Simulation summary

| Compound | Symmetry | System | Theory | Remark | Result |
|---|---|---|---|---|---|
| InAlPSb | Cm | - | HSE | - | theoretical maximum gap around the Fermi energy 0.663 eV; theoretical energy of the lowest unoccupied state relative to the highest occupied state 0.663 eV |
| RhCu₅ | Cmmm | neutral Rh on the Cu site (Rh(Cu)) (site 3 of 3), 36-atom cell | GGA-PBEsol | - | DOS within ~0.4 eV of EF 0.649 states/eV per atom |
| Mg₂MnSe₃ | Imm2 | (100) surface, 4.2 Å film | HSE12 | not the ground state | IP 6.72 eV |
| Pd6NiCu | P4/mmm | neutral Ni-on-Pd antisite (next to 2 Cu, 2 Ni and 8 Pd), 32-atom cell | r²SCAN | doubtful: the cells may be in different spin or electronic states, so their differences needn't come from the stated change | maximum host-atom displacement 0.069 Å |